A neutral N atom on Si's site in 4H-SiC(0001) with hydrogen surface termination (cell area 0.98 nm²) was studied in r²SCAN+rVV10 (remark: includes a rearrangement of the surface; its k-points omit Γ, so the gap may be too wide; the dopant has lost some of that site's bonds), where its highest occupied level of the slab (with N in the top atomic layer, relative to vacuum) equals -4.90 eV, its lowest unoccupied level of the slab (with N in the top atomic layer, relative to vacuum) equals -3.58 eV, its highest occupied level of the slab (with N in the third atomic layer, relative to vacuum) equals -4.98 eV and its lowest unoccupied level of the slab (with N in the third atomic layer, relative to vacuum) equals -3.94 eV.
Within r²SCAN + transition-state theory with r²SCAN vibrations, the Al adatom on Al-terminated L12 Al3Sc(110) (unreconstructed surface, lowest-energy termination) (remark: this method missed its lab check on pure metals' adatoms) is found to have a log10 D of the defect itself, not weighted by its concentration, in cm²/s at 300 °C along [001] of -10.6, a log10 of the mass-transfer surface diffusivity δ<sub>s</sub>·D<sub>s</sub> in cm^3/s along [001] at 100 °C, stoichiometric composition of -26.2, a log10 of the mass-transfer surface diffusivity δ<sub>s</sub>·D<sub>s</sub> in cm^3/s along [001] at 300 °C, stoichiometric composition of -20.2 and a log10 of the mass-transfer surface diffusivity δ<sub>s</sub>·D<sub>s</sub> in cm^3/s along [001] at 400 °C, stoichiometric composition of -18.5.
An O atom (bonded to 1 In and 2 Zn at 1.87 to 2.02 Å) in amorphous oxide with a metal composition of In:Ga:Zn = 2:2:1 (no defects, quench #1) was studied in DFT (r2SCAN) (remark: such values missed their lab check; a learned potential made the glass), where its C_Q (e²qQ/h) of ¹⁷O equals 5.62 MHz and its η<sub>Q</sub> equals 0.23.
gaseous W(CH3)6 (10 Pa in N<sub>2</sub> diluent (100 Pa)) was studied in unimolecular rate theory on PBE0-D3(BJ) (remark: the same calculation in ωB97M-V missed its lab check on main-group rates), where its upper-limit log10 k<sub>tot</sub> (k<sub>tot</sub> in s⁻¹), single-step unimolecular dissociation, all channels, 100 °C equals -0.5, its upper-limit log10 k<sub>tot</sub> (k<sub>tot</sub> in s⁻¹), single-step unimolecular dissociation, all channels, 200 °C equals 3.7, its upper-limit log10 k<sub>tot</sub> (k<sub>tot</sub> in s⁻¹), single-step unimolecular dissociation, all channels, 300 °C equals 5.7, its upper-limit log10 k<sub>tot</sub> (k<sub>tot</sub> in s⁻¹), single-step unimolecular dissociation, all channels, 400 °C equals 6.4 and its T at which k<sub>uni</sub>,max = 0.01 s⁻¹ (upper bound, all one-step unimolecular decomposition channels) equals 75 °C.
Within RPBE, Sigma-3 (771)/(113)[1-10] asymmetric tilt grain boundary in face-centered cubic Rh (remark: the same calculation in r2SCAN missed its lab check) is found to have a γ<sub>GB</sub> of 0.724 J/m^2.
Within CCSD(T)//PBE0-D3(BJ), the gas-phase reaction GaMe2 → GaMe + Me (remark: not checked against measurements) is found to have an enthalpy of bond dissociation at 298 K of 128.8 kJ/mol.
An O atom (bonded to 2 In, 1 Ga and 1 Zn; 2.44 Å from the defect) at interstitial H (charge -1; as H on metal; nearest metals Zn at 1.6 Å, Zn at 1.7 Å, Ga at 2.7 Å, In at 2.9 Å and In at 3.3 Å) in amorphous InGaZnO<sub>4</sub> cooled from the melt at 3 K/ps was studied in HSE06 on r²SCAN geometries (remark: such values missed their lab check; a learned potential made the glass; usually not the lowest form at this charge; the sign means little, as η is near 1), where its C_Q (e²qQ/h) of ¹⁷O equals 2.79 MHz.
interstitial F at the Σ9 (221)[1-10] symmetric tilt grain boundary in fluorite CoSi2 (with 0.79 solute atoms per square nanometre) was studied in RPBE (remark: not checked against measurements), where its segregation energy at the most favorable site relative to the corresponding bulk CoSi<sub>2</sub> site, negative if segregating equals -1.53 eV.
The (F<sub>O</sub>–C<sub>O</sub>) defect complex in monoclinic HfO<sub>2</sub> (defect charge -1, O sites with CN = 4 (host O–Hf 2.14–2.25 Å) and CN = 3 (host O–Hf 2.04–2.14 Å)) was studied in DFT (r2SCAN), where its O Bader charge (mean of 3 atoms, 3.1 Å from defect centre) equals -1.30 e, its Bader charge on a single Hf atom at 3.1 Å from the defect centre equals 2.51 e, its Bader charge on a single Hf atom at 3.3 Å from the defect centre equals 2.64 e, its Bader charge on a single O atom at 3.3 Å from the defect centre equals -1.34 e, its Bader charge on a single O atom at 4.0 Å from the defect centre equals -1.35 e and its Bader charge on a single O atom at 4.8 Å from the defect centre equals -1.30 e.
Within HSE06 on r²SCAN+rVV10 geometries, rocksalt Al<sub>0.67</sub>Sc<sub>0.33</sub>N with O on 6.25% of the anion sites and compensating vacancies on 2.08% of the cation sites (fully relaxed, single Al<sub>31</sub>Sc<sub>16</sub>N<sub>45</sub>O<sub>3</sub> SQS) (remark: not checked against measurements) is found to have a highest occupied level relative to that of the wurtzite phase, aligned at the anions of 0.82 eV and a conduction band minimum relative to that of the wurtzite phase, anion-aligned of -1.02 eV.
the ML WSe<sub>2</sub>/ML In<sub>2</sub>S<sub>3</sub> vdW heterostructure (In<sub>2</sub>S<sub>3</sub> in the polar α-In<sub>2</sub>Se<sub>3</sub> phase) (2×2 on √3×√3 cells, rotated by 30°, the polar layer strained to fit, as the polar layer's dipole switches from away from WSe2 to toward it) was studied in rev-vdW-DF2 with spin-orbit coupling (remark: not checked against measurements; rough, as the gap is nearly or fully closed), where its shift in CB offset, WSe<sub>2</sub> edge minus polar-layer edge equals -1.067 eV and its change in the average electrostatic potential at the WSe<sub>2</sub> atoms relative to that at the polar-layer atoms equals 1.008 V.
Within r²SCAN+rVV10, polar orthorhombic (Pca21) Hf0.5Zr0.5O2 with Ba on 3.12% of the cation sites and compensating vacancies on 1.56% of the O sites ((001) film at +2% biaxial strain, one quasi-random Zr16Hf15BaO63 cell) is found to have a cell volume divided by the number of cation sites of 34.81 Å3, a ⟨δ<sub>polar</sub>⟩ of the anions from fluorite sites of 0.263 Å and a mean in-plane stress (tensile positive) of 7.7 GPa.
the aqueous cleavage of the Si-O bond of SiF-O at a corner of the cage Si4O6, whose other corners bear H (a cluster model of SiO2) by HF with H3O⁺ (3 further explicit waters, etchant at 1 mol/L, its parts already together, associative path) was studied in ωB97M-V/C-PCM//B3LYP-D4 (remark: this method missed its lab check; in ωB97M-V/SMD it lies below a neighboring minimum, so is no barrier from that side), where its free-energy change from the separated reactants to the second transition state (Si–O bond scission accompanied by hydrogen transfer) at 25 °C equals 35.5 kJ/mol.
Within r²SCAN+rVV10, the etch step (*O)3ZrF + HF(g) → (*O)2ZrF2···*OH (HF adding across the Zr-O back bond; Zr in place of the reacting Si atom) on low-cristobalite SiO<sub>2</sub>(101) carrying 4.9 single silanol (≡Si–OH) sites per nm² (cell area 1.63 nm²) is found to have a Zr-F distance at the transition state (a bond that the reaction forms) of 2.25 Å, a O-H distance at the transition state (a bond that the reaction forms) of 1.35 Å and a scissile F–H bond length in the transition structure of 1.06 Å.
Within r²SCAN+rVV10, the 180° DW on (21-30) in wurtzite-type GaN (IDB* inversion domain boundary, kinks every 2½ unit cells, wall step by motion of these kinks, biaxial strain of -2% normal to the c axis) (remark: not checked against measurements) is found to have a σ<sub>DW</sub> of 438.9 mJ/m², a domain-wall motion barrier per unit wall area of 247.4 mJ/m², a critical electric field for barrier-free rigid-wall translation at 0 K of 29 MV/cm and a polarization change across the domain wall of 285.3 μC/cm².
the bcc Mo(110)/2-atomic-layer hcp Ru(0001)/bcc Mo(110) sandwich (bottom-to-top order, 14:15:14 commensurate interface supercell (surface cells per layer), max. strain 1.8%, layer-to-layer twist of close-packed rows 11°, then 11°) was studied in DFT (r2SCAN) (remark: this method missed its lab check; an idealized interface; a layer is distorted or partly rebuilt), where its work of adhesion between the Ru and the upper Mo equals 5.41 J/m^2.
Within r²SCAN-D4//ωB97X-D3(BJ), gaseous AlH(NEtMe2) (name: (ethyldimethylamine)hydridoaluminium) (remark: not checked against measurements) is found to have a vertical ionization energy of 6.26 eV and a first adiabatic ionization energy of 5.87 eV.
Within harmonic transition-state theory on optB88-vdW//rev-vdW-DF2, the decomposition of surface-bound NC(O)O to surface-bound NCO and oxygen adatom on Cu(111) (remark: the same calculation in rev-vdW-DF2 missed its lab check on barriers) is found to have a log10 of the forward rate constant in s⁻¹ at 200 °C of 10.5, a log10 of the forward rate constant in s⁻¹ at 300 °C of 10.9, a log10 of the forward rate constant in s⁻¹ at 400 °C of 11.2 and a log10(k<sub>rev</sub>/s⁻¹) at 300 °C, per site at unit coverages of 2.5.
the fluorine-on-oxygen substitutional defect in amorphous indium-gallium-zinc oxide (In:Ga:Zn molar ratio of 1:3:2) (at the oxygen site whose three bonds to gallium measured 1.87, 1.87 and 1.88 Å before defect formation) was studied in DFT (r2SCAN) (remark: a learned potential made the glass; not checked against measurements; one site in one model; in a larger cell the conduction band may take its electrons), where its (-/+) CTL below the CBM equals -0.73 eV.
Within ωB97M-V//ωB97X-D3(BJ), PdS(g) + e⁻ → Pd⁻(g) + S(g) (remark: not checked against measurements) is found to have a thermochemical threshold E<sub>th</sub>(0 K) of 2.11 eV.
the reaction cyclo[C(CH2CH3)CH2CHCHCHCH]* → PhEt* + H* on Mo(110) (PhEt: ethylbenzene) was studied in optB88-vdW//rev-vdW-DF2 (remark: the same calculation in rev-vdW-DF2 missed its lab check), where its E<sub>TS</sub> − E<sub>IS</sub>, with the adsorbed reactant as initial state equals 0.10 eV.
Within binary-encounter-Bethe (BEB) theory on Hartree-Fock orbitals with an ωB97M-V threshold, gaseous TiCpCl3 (name: trichloro(cyclopentadienyl)titanium) (remark: not checked against measurements; Hartree-Fock's electronic state may differ from DFT's) is found to have a total electron-impact ionization cross section at 10 eV of 0.0631 Å², a total electron-impact ionization cross section at 12 eV of 0.653 Å², a total electron-impact ionization cross section at 15 eV of 2.85 Å², a total electron-impact ionization cross section at 20 eV of 7.78 Å², a total electron-impact ionization cross section at 30 eV of 14.8 Å² and a total electron-impact ionization cross section at 50 eV of 20.7 Å².
the reaction SiH2* → SiH* + H* on Ru/Si-terminated CsCl-type RuSi(110) was studied in r²SCAN+rVV10//rev-vdW-DF2 (remark: the same calculation in rev-vdW-DF2 missed its lab check), where its E<sub>TS</sub> − E<sub>IS</sub>, with the adsorbed reactant as initial state equals 0.43 eV.
A C atom (in C5HF6O2; bonded to H and 2 C) of reacted hexafluoroacetylacetone (enol) (split into C5HF6O2 (on Zr) and H (on O)) on monoclinic ZrO<sub>2</sub>(-111) hydroxylated to 4.5 bridged OH groups/nm² (0.75 nm⁻² coverage) was studied in r²SCAN ΔSCF on r²SCAN+rVV10 geometries (remark: its lab check passed, but had no case like this; other products may be lower), where its binding energy E<sub>b</sub> of the carbon 1s level with respect to the vacuum level of the surface without adsorbates (calibrated to one measured line) equals 290.10 eV.
The reaction C2H3O2* + H2O → AcOH + OH* at a full inhibitor layer of acetic acid (bound by AcOH + OH* → C2H3O2* + H2O; 5.6 per nm²) on Cu<sub>2</sub>O(100) model of the Cu native oxide, with 5.6 bridging OH sites per nm² (surface cell area 1.43 nm²) was studied in rev-vdW-DF2//r²SCAN+rVV10 (remark: r2SCAN+rVV10 missed its lab check on layers' densities and losses; the reference surface relaxed to a lower form), where its ΔE<sub>rxn</sub> (separated reactants → adsorbed products) equals -0.51 eV, its reaction energy between isolated reactants and isolated products equals 0.19 eV and its E<sub>des</sub> of the gaseous product equals 0.70 eV.
Within RPBE, a single Co adatom on Ru(0001) under 3% of biaxial compression (remark: not checked against measurements) is found to have a ΔE<sub>hop</sub>, easy direction of 0.202 eV.
Within transition-state theory on CCSD(T)//PBE0-D3(BJ), the gas-phase reaction SnH3(OSiMe3) → SnH2 + SiMe3(OH) (remark: not checked against measurements) is found to have a log10 k∞ (s⁻¹) at 200 °C of -9.8, a log10 k∞ (s⁻¹) at 300 °C of -5.8 and a log10 k∞ (s⁻¹) at 400 °C of -3.0.
Within RPBE on r²SCAN geometries, the Va<sub>N</sub><sup>0</sup> defect in NbN in P-6m2, hexagonal (chemical potentials bounded by the elemental phases or spontaneous vacancy formation, competing compounds not considered) (remark: not checked against measurements) is found to have an E<sub>f</sub> (Nb-rich) of 1.82 eV and an E<sub>f</sub> (N-rich) of 3.73 eV.
Within optB88-vdW on rev-vdW-DF2 geometries, an ordered monolayer of the thiol C6H6S (R-SH → RS* + ½ H2, R = phenyl) on bare Pt(111) (3.75 molecules per nm², 1 per cell) (remark: not checked against measurements) is found to have a monolayer formation energy per molecule from the uncoated substrate and the vapor (negative values favorable) of -1.83 eV.
gaseous La(OH) (name: hydroxolanthanum) was studied in ωB97M-V//ωB97X-D3(BJ), where its ground-state multiplicity equals 1.
B on Al's site in MgAl2O4 spinel in Fd-3m was studied in hybrid DFT (HSE06), where its emission bandwidth at 300 K for electron capture by a center of charge +1 equals 0.80 eV.
Within optB88-vdW//rev-vdW-DF2, the decomposition of chemisorbed or physisorbed CNH<sub>2</sub> to surface-bound CNH and H on N/Ti-terminated TiN(100) (remark: the same calculation in rev-vdW-DF2 missed its lab check) is found to have an E<sub>TS</sub> − E<sub>IS</sub>, with the adsorbed reactant as initial state of 0.92 eV.